r²SCAN run on amorphous InGaZnO4 of low density (4.75 g/cm³), O atom (neighbours Ga at 1.96 Å (which has 5 O), In at 2.07 Å (5 O), In at 2.12 Å (4 O); H at 2.26 Å; 2.26 Å from the defect) at interstitial H (charge 0; as H on metal; nearest metals Zn at 1.8 Å, Zn at 1.8 Å, In at 2.7 Å, Ga at 2.9 Å and In at 3.1 Å) (remark: a learned potential made the glass; the structure isn't a minimum in HSE06; this form is never the stable one in HSE06) finished: A_iso(¹⁷O) = -32.6 MHz, ¹⁷O hyperfine tensor eigenvalue closest to zero = -12.6 MHz, principal ¹⁷O hyperfine coupling constant of intermediate magnitude = -12.8 MHz, principal ¹⁷O HFCC (largest in magnitude) = -72.4 MHz